Simulation summary

formula & system & theory & remark & initial-state O 1s binding-energy shift (relative to its element's mean in the defect-free film) [eV] & initial-state O 1s binding-energy shift (relative to the same atom without the defect) [eV] \\
\hline
amorphous InGaZnO4 quenched at 270 K/ps & O atom (bonded to 2 In and 2 Zn; 3.23 Å from the defect) at an O vacancy holding two H (charge +2; as one H on metal and a hydroxyl; the missing O was bonded to 2 Ga and 1 Zn; nearest metals Ga at 1.8 Å, Zn at 1.9 Å, Ga at 2.4 Å, In at 2.8 Å and Zn at 3.6 Å) & r²SCAN & not checked against measurements; a learned potential made the glass; includes a lasting rearrangement of the glass; without the cell's charged background, about 0.2 eV higher per unit of positive charge; with the core hole its sign may differ & -0.16 & 0.16 \\